MACE-MPA-0 (machine-learned potential) run on AuN₂Ti₃ in P6₃/mmc finished: bulk modulus = 175 GPa
TM run on C₄HfNb₂V in P4/mmm finished: volume = 11 Å³/atom
GGA-PBEsol run on AuGaLaNi in R3m (remark: without LO-TO splitting) finished: highest zone-center phonon = 210 cm-1
GGA-PBEsol run on Hg₅MgS₂Te₄ in P3m1 finished: formation energy = -0.2 eV/atom